Simulation summary

compound	case	theory	remark	Ru 3d5/2 core-level binding energy relative to E_F (calibrated against one experimental peak) [eV]	Ru 3d5/2 binding energy shift relative to the substrate peak [eV]	initial-state component of the Ru 3d5/2 binding energy shift with respect to the substrate line [eV]	Ru 3d5/2 core-level shift from the substrate line (final-state part only) [eV]
uncovered (0001) face of ruthenium	surface Ru atom (bonded to 9 Ru, and to C of the adsorbate; 0.1 Å above the adsorbate-free surface's top heavy atom; one of 2 alike) beside the adsorbed product of the step W(CO)5* → W(CO)4* + CO* (earlier: W(CO)6 dissociates at its bond to CO), coverage = 0.99/nm2	r2SCAN ΔSCF on r2SCAN+rVV10 geometries	its lab check passed, but had no case like this; the product may have lower forms	279.87	-0.12	-0.26	0.14